Relaxed structures from a DFT study of SiH3Cl adsorbed on Co/Si-terminated CoSi(100) precovered with 2.6 acac per nm²

They can include metastable forms and reference structures, such as a clean host or a free molecule. Learned potentials proposed many of the starting structures, and made any amorphous part.

A slab (C20ClCo64H31O8Si65), relaxed in rev-vdW-DF2 with the first 64 atoms held:
189
Lattice="12.4992 0 0 0 12.4992 0 0 0 27.5" pbc="T T F"
Co 0 2.219 6
Co 6.25 2.219 6
Co 3.125 5.344 6
Co 9.374 5.344 6
Co 0 8.469 6
Co 6.25 8.469 6
Co 3.125 11.594 6
Co 9.374 11.594 6
Si 0.983 0 6.055
Si 7.232 0 6.055
Si 4.107 3.125 6.055
Si 10.357 3.125 6.055
Si 0.983 6.25 6.055
Si 7.232 6.25 6.055
Si 4.107 9.374 6.055
Si 10.357 9.374 6.055
Si 4.687 0.58 6.874
Si 10.937 0.58 6.874
Co 2.468 1.562 6.929
Co 8.718 1.562 6.929
Si 1.562 3.704 6.874
Si 7.812 3.704 6.874
Co 5.593 4.687 6.929
Co 11.842 4.687 6.929
Si 4.687 6.829 6.874
Si 10.937 6.829 6.874
Co 2.468 7.812 6.929
Co 8.718 7.812 6.929
Si 1.562 9.954 6.874
Si 7.812 9.954 6.874
Co 5.593 10.937 6.929
Co 11.842 10.937 6.929
Co 4.687 2.468 8.21
Co 10.937 2.468 8.21
Co 1.562 5.593 8.21
Co 7.812 5.593 8.21
Co 4.687 8.718 8.21
Co 10.937 8.718 8.21
Co 1.562 11.842 8.21
Co 7.812 11.842 8.21
Si 0.58 1.562 8.264
Si 6.829 1.562 8.264
Si 3.704 4.687 8.264
Si 9.954 4.687 8.264
Si 0.58 7.812 8.264
Si 6.829 7.812 8.264
Si 3.704 10.937 8.264
Si 9.954 10.937 8.264
Co 5.344 0 9.138
Co 11.594 0 9.138
Si 3.125 0.983 9.084
Si 9.374 0.983 9.084
Co 2.219 3.125 9.138
Co 8.469 3.125 9.138
Si 0 4.107 9.084
Si 6.25 4.107 9.084
Co 5.344 6.25 9.138
Co 11.594 6.25 9.138
Si 3.125 7.232 9.084
Si 9.374 7.232 9.084
Co 2.219 9.374 9.138
Co 8.469 9.374 9.138
Si 0 10.357 9.084
Si 6.25 10.357 9.084
Co 6.272 2.213 10.417
Co 12.486 2.213 10.427
Co 3.154 5.367 10.409
Co 9.404 5.353 10.421
Co 0.019 8.467 10.419
Co 6.246 8.474 10.418
Co 3.146 11.603 10.415
Co 9.39 11.602 10.421
Si 0.99 0.001 10.474
Si 4.112 3.12 10.473
Si 10.348 3.096 10.544
Si 0.992 6.253 10.478
Si 7.239 6.256 10.468
Si 4.101 9.374 10.521
Si 10.352 9.369 10.486
Si 7.228 12.493 10.484
Si 4.705 0.56 11.316
Si 10.943 0.564 11.315
Co 2.488 1.536 11.322
Si 1.576 3.678 11.29
Si 7.824 3.688 11.297
Co 5.601 4.665 11.285
Si 4.695 6.825 11.309
Si 10.982 6.806 11.306
Si 1.58 9.948 11.295
Si 7.815 9.904 11.316
Co 11.839 10.921 11.295
Co 8.734 1.527 11.377
Co 11.842 4.628 11.391
Co 2.483 7.803 11.391
Co 8.736 7.781 11.362
Co 5.576 10.92 11.351
Co 1.611 5.575 12.53
Co 7.852 5.61 12.536
Co 4.732 2.475 12.566
Co 10.972 8.724 12.59
Co 1.607 11.844 12.562
Co 7.798 11.764 12.551
Co 4.705 8.714 12.656
Si 0.625 1.521 12.772
Si 6.847 1.556 12.802
Co 10.937 2.353 12.8
Si 3.74 4.683 12.803
Si 9.96 4.739 12.773
Si 0.605 7.814 12.782
Si 6.821 7.806 12.768
Si 3.723 10.947 12.863
Si 9.939 10.855 12.88
Co 2.276 3.054 13.396
Si 6.342 4.067 13.427
Co 5.356 6.189 13.408
Si 0.048 10.305 13.415
Co 11.588 12.387 13.437
Si 9.355 0.699 13.506
Co 8.484 3.117 13.483
Co 11.69 6.191 13.454
Co 8.429 9.221 13.524
Co 2.203 9.37 13.549
Co 5.363 12.432 13.473
Si 3.209 0.936 13.578
Si 0.155 4.041 13.557
Si 3.205 7.102 13.63
Si 9.574 7.129 13.571
Si 6.312 10.285 13.624
H 2.987 8.934 14.763
C 11.112 2.586 14.884
O 12.057 3.618 15.108
O 2.353 6.726 15.12
O 8.883 0.864 15.165
C 9.751 3.088 15.204
O 9.1 7.066 15.22
C 8.104 8.049 15.213
H 11.228 0.344 15.262
O 2.333 3.147 15.342
O 12.082 6.439 15.344
H 6.567 6.531 15.286
O 5.358 0.253 15.386
C 8.642 2.232 15.368
O 6.376 10.356 15.483
C 3.067 0.893 15.556
H 0.212 1.331 15.592
C 11.617 1.339 15.628
H 9.707 4.098 15.625
C 8.54 9.399 15.576
Si 1.733 9.813 15.722
C 6.845 7.462 15.824
H 5.989 8.142 15.847
H 2.426 0.038 15.867
H 6.598 2.143 16.05
H 9.547 9.493 15.996
C 7.547 10.299 16.037
H 1.133 11.168 16.006
C 4.43 0.616 16.13
C 2.465 2.162 16.095
H 4.313 5.244 16.154
C 2.396 6.163 16.302
C 7.565 2.544 16.369
H 0.833 8.828 16.391
H 7.478 3.633 16.5
C 12.385 6.063 16.505
H 11.3 1.347 16.691
C 3.747 5.866 16.872
H 7.102 7.158 16.856
H 7.736 12.232 16.87
C 1.226 5.906 16.988
H 4.308 6.804 17.006
H 10.323 6.157 17.086
Cl 3.368 9.925 17.144
C 7.777 11.187 17.21
H 7.825 2.096 17.347
C 1.952 2.298 17.505
H 1.018 2.876 17.471
C 11.265 5.746 17.47
C 4.718 0.804 17.59
H 11.167 4.65 17.551
H 8.749 10.993 17.68
H 5.698 0.387 17.835
H 4.723 1.879 17.835
H 3.678 5.35 17.838
H 6.97 11.022 17.941
H 1.785 1.323 17.98
H 1.331 5.528 18.006
H 2.665 2.868 18.122
H 3.942 0.321 18.201
H 11.477 6.139 18.475

A slab (C20ClCo64H31O8Si65), relaxed in rev-vdW-DF2 with the first 64 atoms held:
189
Lattice="12.4992 0 0 0 12.4992 0 0 0 27.5" pbc="T T F"
Co 0 2.219 6
Co 6.25 2.219 6
Co 3.125 5.344 6
Co 9.374 5.344 6
Co 0 8.469 6
Co 6.25 8.469 6
Co 3.125 11.594 6
Co 9.374 11.594 6
Si 0.983 0 6.055
Si 7.232 0 6.055
Si 4.107 3.125 6.055
Si 10.357 3.125 6.055
Si 0.983 6.25 6.055
Si 7.232 6.25 6.055
Si 4.107 9.374 6.055
Si 10.357 9.374 6.055
Si 4.687 0.58 6.874
Si 10.937 0.58 6.874
Co 2.468 1.562 6.929
Co 8.718 1.562 6.929
Si 1.562 3.704 6.874
Si 7.812 3.704 6.874
Co 5.593 4.687 6.929
Co 11.842 4.687 6.929
Si 4.687 6.829 6.874
Si 10.937 6.829 6.874
Co 2.468 7.812 6.929
Co 8.718 7.812 6.929
Si 1.562 9.954 6.874
Si 7.812 9.954 6.874
Co 5.593 10.937 6.929
Co 11.842 10.937 6.929
Co 4.687 2.468 8.21
Co 10.937 2.468 8.21
Co 1.562 5.593 8.21
Co 7.812 5.593 8.21
Co 4.687 8.718 8.21
Co 10.937 8.718 8.21
Co 1.562 11.842 8.21
Co 7.812 11.842 8.21
Si 0.58 1.562 8.264
Si 6.829 1.562 8.264
Si 3.704 4.687 8.264
Si 9.954 4.687 8.264
Si 0.58 7.812 8.264
Si 6.829 7.812 8.264
Si 3.704 10.937 8.264
Si 9.954 10.937 8.264
Co 5.344 0 9.138
Co 11.594 0 9.138
Si 3.125 0.983 9.084
Si 9.374 0.983 9.084
Co 2.219 3.125 9.138
Co 8.469 3.125 9.138
Si 0 4.107 9.084
Si 6.25 4.107 9.084
Co 5.344 6.25 9.138
Co 11.594 6.25 9.138
Si 3.125 7.232 9.084
Si 9.374 7.232 9.084
Co 2.219 9.374 9.138
Co 8.469 9.374 9.138
Si 0 10.357 9.084
Si 6.25 10.357 9.084
Co 0.015 2.212 10.413
Co 6.264 2.229 10.414
Co 3.153 5.352 10.416
Co 9.407 5.365 10.423
Co 0.011 8.476 10.427
Co 6.271 8.462 10.429
Co 3.134 11.596 10.419
Co 9.384 11.591 10.422
Si 0.988 0 10.478
Si 4.111 3.119 10.495
Si 10.366 3.124 10.473
Si 0.991 6.246 10.478
Si 7.247 6.263 10.48
Si 4.105 9.36 10.481
Si 10.348 9.369 10.507
Si 7.228 12.494 10.494
Si 10.932 0.548 11.32
Si 4.688 0.572 11.283
Co 2.493 1.539 11.337
Co 8.701 1.574 11.335
Si 1.587 3.667 11.301
Si 7.833 3.695 11.299
Co 5.605 4.676 11.33
Co 11.863 4.651 11.335
Si 4.707 6.796 11.323
Si 10.979 6.816 11.316
Co 2.47 7.791 11.345
Si 1.586 9.946 11.317
Si 7.824 9.917 11.335
Co 5.593 10.889 11.299
Co 11.826 10.939 11.331
Co 8.72 7.799 11.42
Co 10.956 2.437 12.562
Co 4.748 2.476 12.612
Co 1.608 5.555 12.551
Co 7.861 5.57 12.559
Co 4.7 8.685 12.574
Co 10.928 8.716 12.63
Co 7.827 11.795 12.585
Co 1.584 11.874 12.585
Si 0.561 1.521 12.754
Si 9.988 4.647 12.796
Si 3.717 4.655 12.82
Si 0.593 7.777 12.808
Si 6.824 7.794 12.808
Si 3.69 10.938 12.819
Si 6.882 1.529 12.876
Si 9.937 10.881 12.863
Co 5.367 12.45 13.303
Si 9.404 0.909 13.442
Co 2.254 2.994 13.449
Si 6.352 4.019 13.437
Co 11.68 6.129 13.428
Si 0.069 10.294 13.394
Si 0.105 3.979 13.539
Co 5.382 6.099 13.521
Si 3.184 7.142 13.54
Co 2.196 9.308 13.484
Si 6.189 10.303 13.528
Si 3.286 0.907 13.635
Co 8.52 3.04 13.606
Si 9.517 7.022 13.554
Co 11.526 12.383 13.585
Co 8.415 9.344 13.702
H 9.372 3.666 14.699
H 0.988 0.8 14.973
O 9.21 6.958 15.247
O 6.075 10.351 15.27
O 3.372 0.557 15.395
O 2.256 3.242 15.353
O 11.733 6.03 15.423
O 5.394 6.525 15.409
C 12.42 3.761 15.503
C 3.071 7.022 15.548
C 9.152 8.334 15.475
O 1.987 9.136 15.488
C 7.445 10.179 15.506
H 7.042 8.059 15.558
C 7.828 8.816 15.584
O 11.41 12.276 15.601
H 11.833 2.841 15.717
H 2.71 5.993 15.744
H 11.277 8.511 15.653
H 7.663 12.281 15.709
Si 8.021 2.943 15.803
C 1.132 0.296 15.931
C 1.296 3.539 16.092
C 11.735 4.963 16.077
C 4.476 7.081 16.054
C 2.164 8.061 16.107
H 9.161 11.401 16.11
C 2.46 0.1 16.235
C 10.375 8.888 16.151
H 10.405 9.981 16.155
C 8.068 11.369 16.166
Cl 6.136 2.085 16.365
C 12.399 12.299 16.41
H 7.906 4.273 16.493
H 8.967 2.137 16.655
H 4.928 8.939 16.941
H 3.618 10.998 16.986
H 0.414 7.381 17.073
H 9.924 5.077 17.156
H 10.378 8.524 17.198
H 7.76 11.377 17.229
C 4.85 7.881 17.262
C 10.996 4.935 17.383
C 1.383 7.823 17.366
C 3.05 11.853 17.387
C 1.556 3.652 17.565
H 5.833 7.567 17.633
H 2.617 3.456 17.769
H 12.339 10.714 17.849
C 12.138 11.798 17.804
H 3.776 0 17.905
H 11.126 3.994 17.93
H 1.28 4.652 17.939
H 1.176 8.774 17.876
H 11.294 5.787 18.015
H 11.077 11.948 18.049
H 0.933 2.926 18.113
H 1.885 7.125 18.05
H 4.1 7.819 18.062
H 2.297 11.495 18.096
H 0.268 12.296 18.552

A slab (C20ClCo64H31O8Si65), relaxed in rev-vdW-DF2 with the first 64 atoms held:
189
Lattice="12.4992 0 0 0 12.4992 0 0 0 27.5" pbc="T T F"
Co 0 2.219 6
Co 6.25 2.219 6
Co 3.125 5.344 6
Co 9.374 5.344 6
Co 0 8.469 6
Co 6.25 8.469 6
Co 3.125 11.594 6
Co 9.374 11.594 6
Si 0.983 0 6.055
Si 7.232 0 6.055
Si 4.107 3.125 6.055
Si 10.357 3.125 6.055
Si 0.983 6.25 6.055
Si 7.232 6.25 6.055
Si 4.107 9.374 6.055
Si 10.357 9.374 6.055
Si 4.687 0.58 6.874
Si 10.937 0.58 6.874
Co 2.468 1.562 6.929
Co 8.718 1.562 6.929
Si 1.562 3.704 6.874
Si 7.812 3.704 6.874
Co 5.593 4.687 6.929
Co 11.842 4.687 6.929
Si 4.687 6.829 6.874
Si 10.937 6.829 6.874
Co 2.468 7.812 6.929
Co 8.718 7.812 6.929
Si 1.562 9.954 6.874
Si 7.812 9.954 6.874
Co 5.593 10.937 6.929
Co 11.842 10.937 6.929
Co 4.687 2.468 8.21
Co 10.937 2.468 8.21
Co 1.562 5.593 8.21
Co 7.812 5.593 8.21
Co 4.687 8.718 8.21
Co 10.937 8.718 8.21
Co 1.562 11.842 8.21
Co 7.812 11.842 8.21
Si 0.58 1.562 8.264
Si 6.829 1.562 8.264
Si 3.704 4.687 8.264
Si 9.954 4.687 8.264
Si 0.58 7.812 8.264
Si 6.829 7.812 8.264
Si 3.704 10.937 8.264
Si 9.954 10.937 8.264
Co 5.344 0 9.138
Co 11.594 0 9.138
Si 3.125 0.983 9.084
Si 9.374 0.983 9.084
Co 2.219 3.125 9.138
Co 8.469 3.125 9.138
Si 0 4.107 9.084
Si 6.25 4.107 9.084
Co 5.344 6.25 9.138
Co 11.594 6.25 9.138
Si 3.125 7.232 9.084
Si 9.374 7.232 9.084
Co 2.219 9.374 9.138
Co 8.469 9.374 9.138
Si 0 10.357 9.084
Si 6.25 10.357 9.084
Co 6.263 2.222 10.425
Co 12.498 2.215 10.436
Co 3.145 5.364 10.425
Co 9.395 5.354 10.401
Co 0.013 8.459 10.422
Co 6.258 8.463 10.414
Co 3.141 11.602 10.415
Co 9.395 11.611 10.42
Si 0.986 0 10.486
Si 7.232 0.009 10.485
Si 4.106 3.117 10.503
Si 10.354 3.094 10.542
Si 0.987 6.248 10.497
Si 7.237 6.265 10.454
Si 4.097 9.36 10.495
Si 10.357 9.369 10.499
Si 4.69 0.563 11.291
Si 10.957 0.583 11.293
Co 2.483 1.544 11.348
Si 1.597 3.683 11.321
Si 7.827 3.688 11.287
Co 5.582 4.672 11.327
Si 4.711 6.804 11.33
Si 10.941 6.833 11.28
Si 1.572 9.928 11.315
Si 7.824 9.928 11.288
Co 5.587 10.895 11.284
Co 11.853 10.894 11.291
Co 8.742 1.536 11.388
Co 11.859 4.614 11.363
Co 2.487 7.797 11.395
Co 8.73 7.805 11.351
Co 7.833 5.615 12.506
Co 7.828 11.792 12.548
Co 4.727 2.446 12.626
Co 1.618 5.604 12.575
Co 4.719 8.702 12.607
Co 10.963 8.75 12.632
Co 1.59 11.818 12.559
Si 9.927 4.758 12.71
Si 0.635 1.536 12.831
Co 10.964 2.434 12.819
Si 0.586 7.821 12.806
Si 6.845 7.798 12.781
Si 9.973 10.899 12.83
Si 6.867 1.543 12.858
Si 3.736 4.674 12.862
Si 3.698 10.908 12.858
Co 11.586 6.235 13.311
Co 5.372 12.421 13.341
Co 11.614 12.422 13.325
Si 6.363 4.011 13.414
Si 6.277 10.292 13.447
Si 9.452 0.742 13.508
Co 2.266 3.026 13.485
Co 8.489 3.126 13.468
Si 0.15 4.093 13.519
Co 5.432 6.112 13.529
Co 2.167 9.291 13.543
Co 8.479 9.29 13.536
Si 3.221 0.853 13.592
Si 3.309 7.132 13.637
Si 9.473 7.142 13.633
Si 0.064 10.314 13.551
C 11.039 2.878 14.926
H 9.227 9.278 14.873
O 11.856 4.06 15.039
O 8.989 0.879 15.146
C 9.623 3.2 15.232
O 8.797 6.664 15.18
O 2.905 0.586 15.305
O 6.105 6.445 15.297
O 2.903 7.253 15.31
C 1.857 8.191 15.251
H 6.092 10.161 15.261
C 8.623 2.208 15.361
O 2.168 3.345 15.397
H 0.417 6.588 15.409
O 0.007 10.509 15.395
Si 7.574 9.577 15.528
H 0.255 1.72 15.572
C 2.196 9.582 15.595
H 11.198 0.833 15.741
H 9.442 4.17 15.702
C 11.687 1.816 15.816
H 12.222 8.197 15.781
H 5.482 12.428 15.773
H 6.549 1.926 15.911
C 0.618 7.572 15.865
C 1.151 10.455 16.017
H 3.18 9.731 16.051
C 3.708 0.961 16.304
C 7.477 2.347 16.321
C 6.309 5.938 16.438
H 7.187 8.437 16.389
H 4.893 4.368 16.532
C 8.774 6.377 16.451
C 2.573 3.164 16.572
H 7.313 3.403 16.572
C 4.794 12.497 16.647
H 10.844 5.875 16.681
H 4.397 11.481 16.791
H 11.605 2.151 16.87
H 0.839 7.397 16.935
Cl 8.238 10.976 16.944
H 1.093 12.379 16.934
C 3.498 2.134 16.977
C 5.157 5.264 17.119
H 4.284 5.933 17.087
C 7.587 5.998 17.07
H 7.722 1.792 17.245
H 2.003 5.134 17.202
C 10.069 6.466 17.198
H 10.408 7.516 17.206
C 1.253 11.328 17.22
H 5.382 0.3 17.522
C 2.031 4.114 17.611
H 2.216 11.223 17.732
H 0.99 3.821 17.829
H 4.046 2.292 17.908
H 0.439 11.055 17.913
H 7.648 5.697 18.116
H 5.383 4.963 18.151
H 9.967 6.12 18.234
H 2.604 4.088 18.546

A slab (C20ClCo64H31O8Si65), relaxed in rev-vdW-DF2 with the first 64 atoms held:
189
Lattice="12.4992 0 0 0 12.4992 0 0 0 27.5" pbc="T T F"
Co 0 2.219 6
Co 6.25 2.219 6
Co 3.125 5.344 6
Co 9.374 5.344 6
Co 0 8.469 6
Co 6.25 8.469 6
Co 3.125 11.594 6
Co 9.374 11.594 6
Si 0.983 0 6.055
Si 7.232 0 6.055
Si 4.107 3.125 6.055
Si 10.357 3.125 6.055
Si 0.983 6.25 6.055
Si 7.232 6.25 6.055
Si 4.107 9.374 6.055
Si 10.357 9.374 6.055
Si 4.687 0.58 6.874
Si 10.937 0.58 6.874
Co 2.468 1.562 6.929
Co 8.718 1.562 6.929
Si 1.562 3.704 6.874
Si 7.812 3.704 6.874
Co 5.593 4.687 6.929
Co 11.842 4.687 6.929
Si 4.687 6.829 6.874
Si 10.937 6.829 6.874
Co 2.468 7.812 6.929
Co 8.718 7.812 6.929
Si 1.562 9.954 6.874
Si 7.812 9.954 6.874
Co 5.593 10.937 6.929
Co 11.842 10.937 6.929
Co 4.687 2.468 8.21
Co 10.937 2.468 8.21
Co 1.562 5.593 8.21
Co 7.812 5.593 8.21
Co 4.687 8.718 8.21
Co 10.937 8.718 8.21
Co 1.562 11.842 8.21
Co 7.812 11.842 8.21
Si 0.58 1.562 8.264
Si 6.829 1.562 8.264
Si 3.704 4.687 8.264
Si 9.954 4.687 8.264
Si 0.58 7.812 8.264
Si 6.829 7.812 8.264
Si 3.704 10.937 8.264
Si 9.954 10.937 8.264
Co 5.344 0 9.138
Co 11.594 0 9.138
Si 3.125 0.983 9.084
Si 9.374 0.983 9.084
Co 2.219 3.125 9.138
Co 8.469 3.125 9.138
Si 0 4.107 9.084
Si 6.25 4.107 9.084
Co 5.344 6.25 9.138
Co 11.594 6.25 9.138
Si 3.125 7.232 9.084
Si 9.374 7.232 9.084
Co 2.219 9.374 9.138
Co 8.469 9.374 9.138
Si 0 10.357 9.084
Si 6.25 10.357 9.084
Co 0.005 2.22 10.412
Co 6.269 2.22 10.42
Co 3.14 5.36 10.421
Co 9.387 5.357 10.417
Co 0.013 8.46 10.422
Co 6.244 8.457 10.432
Co 3.143 11.604 10.403
Co 9.398 11.614 10.419
Si 0.988 0.011 10.458
Si 7.241 0.004 10.484
Si 4.105 3.126 10.496
Si 10.348 3.125 10.507
Si 0.978 6.25 10.5
Si 7.234 6.247 10.499
Si 4.1 9.333 10.542
Si 10.356 9.358 10.499
Si 4.71 0.578 11.264
Si 10.95 0.568 11.3
Si 1.568 3.671 11.312
Si 7.825 3.693 11.322
Co 5.599 4.647 11.298
Co 11.839 4.645 11.309
Si 4.698 6.825 11.303
Si 10.935 6.813 11.299
Co 8.733 7.79 11.347
Si 1.571 9.936 11.291
Si 7.845 9.929 11.307
Co 11.846 10.898 11.29
Co 2.493 1.547 11.355
Co 8.737 1.561 11.387
Co 2.489 7.782 11.392
Co 5.608 10.85 11.35
Co 1.595 11.868 12.513
Co 7.866 11.856 12.546
Co 4.726 2.494 12.613
Co 10.97 2.472 12.622
Co 1.575 5.531 12.564
Co 7.85 5.578 12.583
Co 10.986 8.717 12.623
Si 0.584 1.562 12.744
Si 3.687 11.004 12.71
Si 6.85 1.578 12.798
Si 6.886 7.78 12.842
Co 4.709 8.675 12.823
Si 9.987 10.939 12.838
Si 3.709 4.613 12.882
Si 9.968 4.665 12.895
Si 0.62 7.813 12.864
Co 5.35 6.17 13.337
Co 11.621 6.197 13.34
Co 5.392 12.462 13.278
Si 0.11 10.318 13.425
Co 11.658 12.424 13.381
Co 2.165 2.986 13.526
Co 8.406 3.059 13.549
Si 3.185 6.987 13.533
Co 8.52 9.293 13.454
Co 2.241 9.383 13.474
Si 6.413 10.325 13.497
Si 3.321 0.878 13.574
Si 9.565 0.878 13.623
Si 0.057 4.058 13.581
Si 6.299 4.066 13.555
Si 9.483 7.143 13.632
C 4.806 9.137 14.932
O 5.638 10.302 15.02
O 2.817 0.84 15.234
C 1.812 1.83 15.199
C 8.11 1.95 15.248
O 2.721 7.162 15.188
C 3.393 9.484 15.223
H 0.275 0.302 15.266
O 9.174 1.032 15.296
O 8.468 9.804 15.324
H 6.712 0.311 15.391
O 6.218 4.234 15.403
O 9.16 6.973 15.365
C 2.37 8.514 15.363
O 0.111 4.225 15.464
C 2.246 3.178 15.567
C 8.422 3.345 15.602
H 6.522 8.001 15.601
H 12.171 1.928 15.743
H 3.224 10.478 15.651
C 0.533 1.254 15.781
C 6.879 1.3 15.849
H 5.966 1.898 15.758
H 4.976 7.092 15.752
C 5.45 8.082 15.833
H 3.248 3.267 15.998
C 1.274 4.103 16.033
C 7.357 4.189 16.034
H 0.312 8.212 15.962
H 9.402 3.515 16.059
H 11.631 6.18 16.102
C 1.224 8.712 16.317
C 9.932 7.406 16.366
H 1.01 9.783 16.448
C 9.004 9.734 16.459
H 4.732 12.043 16.581
H 0.738 0.983 16.833
H 1.948 5.941 16.796
H 7.093 1.125 16.92
H 7.445 6.117 16.926
C 10.893 6.401 16.893
H 5.356 8.422 16.884
C 9.844 8.661 16.907
H 9.078 11.814 16.934
H 10.396 5.443 17.103
C 1.572 4.98 17.196
C 7.439 5.06 17.24
H 1.489 8.29 17.305
C 8.725 10.878 17.396
H 7.634 10.976 17.518
Si 3.913 0.116 17.667
H 3.867 1.602 17.688
H 2.35 4.544 17.835
H 6.531 4.909 17.846
H 8.326 4.852 17.847
H 0.666 5.178 17.78
H 11.419 6.758 17.788
H 10.42 8.842 17.815
H 2.554 12.019 17.756
H 9.189 10.74 18.381
Cl 4.892 12.069 19.445

A slab (C20ClCo64H31O8Si65), relaxed in rev-vdW-DF2 with the first 64 atoms held:
189
Lattice="12.4992 0 0 0 12.4992 0 0 0 30" pbc="T T F"
Co 0 2.219 6
Co 6.25 2.219 6
Co 3.125 5.344 6
Co 9.374 5.344 6
Co 0 8.469 6
Co 6.25 8.469 6
Co 3.125 11.594 6
Co 9.374 11.594 6
Si 0.983 0 6.055
Si 7.232 0 6.055
Si 4.107 3.125 6.055
Si 10.357 3.125 6.055
Si 0.983 6.25 6.055
Si 7.232 6.25 6.055
Si 4.107 9.374 6.055
Si 10.357 9.374 6.055
Si 4.687 0.58 6.874
Si 10.937 0.58 6.874
Co 2.468 1.562 6.929
Co 8.718 1.562 6.929
Si 1.562 3.704 6.874
Si 7.812 3.704 6.874
Co 5.593 4.687 6.929
Co 11.842 4.687 6.929
Si 4.687 6.829 6.874
Si 10.937 6.829 6.874
Co 2.468 7.812 6.929
Co 8.718 7.812 6.929
Si 1.562 9.954 6.874
Si 7.812 9.954 6.874
Co 5.593 10.937 6.929
Co 11.842 10.937 6.929
Co 4.687 2.468 8.21
Co 10.937 2.468 8.21
Co 1.562 5.593 8.21
Co 7.812 5.593 8.21
Co 4.687 8.718 8.21
Co 10.937 8.718 8.21
Co 1.562 11.842 8.21
Co 7.812 11.842 8.21
Si 0.58 1.562 8.264
Si 6.829 1.562 8.264
Si 3.704 4.687 8.264
Si 9.954 4.687 8.264
Si 0.58 7.812 8.264
Si 6.829 7.812 8.264
Si 3.704 10.937 8.264
Si 9.954 10.937 8.264
Co 5.344 0 9.139
Co 11.594 0 9.139
Si 3.125 0.983 9.084
Si 9.374 0.983 9.084
Co 2.219 3.125 9.139
Co 8.469 3.125 9.139
Si 0 4.107 9.084
Si 6.25 4.107 9.084
Co 5.344 6.25 9.139
Co 11.594 6.25 9.139
Si 3.125 7.232 9.084
Si 9.374 7.232 9.084
Co 2.219 9.374 9.139
Co 8.469 9.374 9.139
Si 0 10.357 9.084
Si 6.25 10.357 9.084
Co 0.006 2.222 10.413
Co 6.27 2.221 10.42
Co 3.14 5.362 10.422
Co 9.387 5.358 10.417
Co 0.013 8.459 10.421
Co 6.244 8.458 10.433
Co 3.144 11.605 10.401
Co 9.399 11.616 10.42
Si 0.987 0.013 10.456
Si 7.241 0.005 10.483
Si 4.105 3.128 10.495
Si 10.347 3.126 10.507
Si 7.233 6.247 10.5
Si 0.978 6.25 10.502
Si 4.102 9.335 10.542
Si 10.356 9.359 10.498
Si 4.71 0.582 11.262
Si 10.95 0.571 11.3
Si 1.568 3.674 11.316
Si 7.823 3.695 11.323
Co 11.838 4.645 11.311
Co 5.598 4.65 11.297
Si 4.696 6.829 11.304
Si 10.934 6.813 11.297
Co 8.733 7.793 11.348
Si 1.569 9.937 11.287
Si 7.845 9.931 11.307
Co 5.608 10.853 11.347
Co 11.843 10.901 11.289
Co 2.492 1.549 11.356
Co 8.735 1.563 11.387
Co 2.489 7.786 11.394
Co 1.591 11.866 12.506
Co 7.865 11.856 12.544
Co 4.725 2.498 12.61
Co 10.967 2.471 12.622
Co 1.573 5.536 12.569
Co 7.849 5.577 12.585
Co 10.985 8.716 12.621
Si 0.582 1.567 12.75
Si 3.687 11.008 12.705
Si 6.848 1.581 12.798
Si 6.885 7.784 12.846
Co 4.712 8.687 12.825
Si 9.985 10.942 12.838
Si 3.708 4.617 12.885
Si 9.966 4.661 12.894
Si 0.619 7.814 12.865
Co 5.349 6.175 13.337
Co 11.616 6.195 13.337
Co 5.393 12.462 13.275
Si 0.106 10.321 13.422
Co 11.654 12.428 13.382
Co 2.168 2.99 13.528
Si 3.186 6.997 13.539
Co 8.52 9.297 13.456
Co 2.24 9.392 13.474
Si 6.412 10.33 13.501
Si 3.324 0.881 13.568
Si 9.559 0.881 13.627
Co 8.403 3.06 13.552
Si 0.053 4.054 13.585
Si 6.295 4.068 13.556
Si 9.48 7.144 13.626
C 4.806 9.166 14.935
O 5.639 10.333 15.026
H 0.26 0.282 15.243
O 2.812 0.814 15.209
C 1.811 1.798 15.196
O 2.724 7.187 15.194
C 3.395 9.513 15.226
O 9.147 1.023 15.299
C 8.084 1.942 15.252
O 8.489 9.803 15.328
H 6.673 0.305 15.398
O 6.205 4.235 15.4
O 9.169 6.973 15.365
C 2.373 8.54 15.362
O 0.101 4.19 15.454
C 2.238 3.14 15.595
C 8.403 3.333 15.612
H 6.521 8.025 15.598
H 3.231 10.508 15.658
C 0.538 1.215 15.783
H 5.937 1.895 15.766
H 12.181 1.897 15.789
H 4.973 7.122 15.757
C 5.451 8.11 15.834
C 6.848 1.295 15.852
H 3.239 3.224 16.029
C 1.275 4.085 16.02
C 7.345 4.19 16.033
H 0.313 8.241 15.966
H 9.384 3.498 16.072
H 11.632 6.146 16.078
C 1.226 8.745 16.315
C 9.954 7.398 16.357
H 1.011 9.816 16.43
C 9.051 9.736 16.451
H 0.772 0.906 16.818
H 1.608 6.037 16.769
H 7.068 1.123 16.922
H 7.46 6.131 16.879
C 10.909 6.384 16.879
H 5.364 8.452 16.885
C 9.885 8.657 16.894
H 9.189 11.82 16.919
H 10.402 5.433 17.102
C 1.555 5.008 17.154
C 7.433 5.083 17.22
H 1.491 8.336 17.308
C 8.808 10.895 17.383
H 7.72 11.027 17.495
H 2.505 4.764 17.645
H 8.309 4.871 17.841
H 6.517 4.963 17.822
H 11.455 6.739 17.763
H 10.474 8.838 17.795
H 0.734 4.953 17.886
H 9.266 10.747 18.369
Cl 8.871 2.186 19.418
H 6.191 1.709 20.417
Si 7.587 1.486 20.881
H 7.851 0.037 21.07
H 7.844 2.236 22.137
